DFT results

With HSE06 on r2SCAN+rVV10 geometries, we obtain for Nb-doped KTaO3 perovskite (4 Nb replacing Ta per 8 f.u.) (one SQS, stress-free, space group Cc) (remark: not checked against measurements) a computed energy gap of 3.45 eV.